hybrid DFT (HSE06) gives oxygen on nitrogen's site in a stack of monoclinic HfO2(010) sandwiched between TiN(001) electrodes (4.2 Å inside the electrode from interface 2, at a site bonded to 6 Ti, 9.4×10¹³ per cm²) (remark: one site in one model; only its sign was checked against measurements) a change in n-type Schottky barrier height, ΔSBH_n (positive with rising EWF) of 0.01 eV.

LAK gives substitutional N at the O site in orthorhombic Hf0.5Zr0.5O2 between TiN(111) electrodes with an excess of 5.6 O per nm² (4.0 Å from the electrode's outer plane at interface 1, in the orthorhombic Hf0.5Zr0.5O2, at a site bonded to 2 Hf + 1 Zr, 6.3×10¹³ per cm²) (remark: one site in one model; the oxide holds a little charge at the Fermi level; only its sign was checked against measurements) a change in n-type Schottky barrier height, ΔSBH_n (positive with rising EWF) of 0.20 eV.

hybrid DFT (HSE06) gives interstitial H in a stack of amorphous SiO2 between Pt(111) electrodes (1.7 Å from the electrode's outer plane at interface 1, 9.9×10¹³ per cm²) (remark: one site in one model; run without spin; only its sign was checked against measurements) a change in n-type Schottky barrier height, ΔSBH_n (positive with rising EWF) of -0.02 eV.

DFT (PBEsol) gives an extra O atom at an interstitial site in a stack of amorphous Ta2O5 between TiN(001) electrodes (1.9 Å from the electrode's outer plane at interface 2, 8.6×10¹³ per cm²) (remark: one site in one model; the oxide holds a little charge at the Fermi level; only its sign was checked against measurements) a change in n-type Schottky barrier height, ΔSBH_n (positive with rising EWF) of 0.04 eV.

hybrid DFT (HSE06) gives an extra H atom at an interstitial site in a stack of monoclinic HfO2(001) between Ti3AlC(001) electrodes (1.8 Å from the electrode's outer plane at interface 1, 7.5×10¹³ per cm²) (remark: one site in one model; run without spin; only its sign was checked against measurements) a change in n-type Schottky barrier height, ΔSBH_n (positive with rising EWF) of 0.02 eV.

DFT (PBEsol) predicts that Si on Hf's site in a stack of amorphous HfO2 between TaN(001) electrodes (2.4 Å from the electrode's outer plane at interface 1, at a site bonded to 1 N + 6 O, 8.0×10¹³ per cm²) (remark: one site in one model; includes a wider rearrangement of the stack; only its sign was checked against measurements) has a change in n-type Schottky barrier height, ΔSBH_n (positive with rising EWF) of -0.01 eV.

DFT (r2SCAN) predicts that an O vacancy in a stack of amorphous Al2O3 between Ru(0001) electrodes (3.6 Å from the electrode's outer plane at interface 2, in the amorphous Al2O3, at a site bonded to 3 Al, 10.5×10¹³ per cm²) (remark: one site in one model; only its sign was checked against measurements) has a change in n-type Schottky barrier height, ΔSBH_n (positive with rising EWF) of 0.05 eV.

hybrid DFT (HSE06) predicts that oxygen interstitial in an amorphous HfO2 capacitor stack with Pt(111) electrodes (2.9 Å inside the electrode from interface 1, 9.9×10¹³ per cm²) (remark: one site in one model; run without spin; only its sign was checked against measurements) has a change in n-type Schottky barrier height, ΔSBH_n (positive with rising EWF) of -0.01 eV.